Simulation summary

Within PET-MAD-S 1.6 (machine-learned potential), the (110) orthorhombic Ca2 Mg1 N4 W1 surface (Pmn2_1, #31) (9.5 Å film) is found to have a surface formation energy of 0.86 J m-2.

Within PBEsol, the point defect Tl_i^× in cubic Br6 Fr2 Sc1 Tl1 (Fm-3m, #225) (30-atom cell, from the pure elements) is found to have an E_form of 1.98 eV.

Within PBEsol, the point defect Ag_Cu (site 3 of 3) in triclinic Cu5 S7 Si2 (P1, #1) (1 in 10) is found to have a substitutional energy of 0.60 eV.

hexagonal Te2 Ti6 Zn1 (P-62m, #189) was studied in PET-MAD-S 1.6 (machine-learned potential), where its lowest zone-center optical phonon frequency (negative if imaginary) equals 103.3 cm^-1.